{"compound": "amorphous SiO2 between TiN(001) electrodes with 1.7 more O per nm²", "system": "Ti atom (bonded to 5 N at 2.06 to 2.15 Å and 1 O at 2.12 Å; bonded to the added O; 2.2 Å into the electrode from the electrode's outer plane) at O on N's site (in the electrode's outer plane) in a stack", "method": "PBEsol ΔSCF on r2SCAN geometries", "remark": "atoms' shifts narrowly missed their lab check; one small model of the interface", "core-level Ti 2p binding-energy shift (relative to the same atom without the defect) [eV]": 0.06, "initial-state part of the Ti 2p shift (relative to the same atom without the defect) [eV]": 0.10, "final-state (screening) part of the Ti 2p shift (relative to the same atom without the defect) [eV]": -0.04}
{"compound": "monoclinic HfO2", "system": "Ti–Y complex (TiHf–YHf), charge -1, atom: Ti with 7 O at 1.82 to 2.47 Å, part of the defect", "method": "r2SCAN ΔSCF", "remark": "such values missed their lab check, which had only other elements", "core-level Ti 2p binding-energy shift (relative to Ti on Hf's site at charge 0) [eV]": -0.27, "initial-state part of the Ti 2p shift (relative to Ti on Hf's site at charge 0) [eV]": -0.37, "final-state (screening) part of the Ti 2p shift (relative to Ti on Hf's site at charge 0) [eV]": 0.10}
{"compound": "4H-SiC", "space_group": "P63mc", "system": "S on C's site next to Ti on Si's site, 4H polytype, charge +2, on the C site with 4 Si at 1.89 Å and the Si site with 4 C at 1.88 to 1.89 Å, atom: Ti with 4 C at 1.97 to 2.25 Å, 1 S at 2.46 Å and 3 Si at 2.62 Å, part of the defect", "method": "r2SCAN ΔSCF", "remark": "such values missed their lab check, which had only other elements", "core-level Ti 2p binding-energy shift (relative to Ti on Si's site at charge 0) [eV]": 0.64, "initial-state part of the Ti 2p shift (relative to Ti on Si's site at charge 0) [eV]": 0.71, "final-state (screening) part of the Ti 2p shift (relative to Ti on Si's site at charge 0) [eV]": -0.07}
{"compound": "monoclinic HfO2(001) between Ti3AlC(001) electrodes", "system": "Ti atom (bonded to 1 C at 2.08 Å, 4 Al at 2.77 to 2.92 Å and 4 Ti at 2.88 to 2.98 Å; 3.3 Å from the defect's centre; 4.1 Å into the electrode from the electrode's outer plane) at Cl on C's site (0.8 Å into the electrode from the electrode's outer plane) in a stack", "method": "LAK ΔSCF on r2SCAN geometries", "remark": "atoms' shifts narrowly missed their lab check; one small model of the interface; includes a wider rearrangement of the stack; the stack's own moments are left out", "core-level Ti 2p binding-energy shift (relative to the same atom without the defect) [eV]": -0.19}